Within SOGGA11, SnZrHfS6 in R-3 is found to have a CBM effective mass of 0.59 m₀.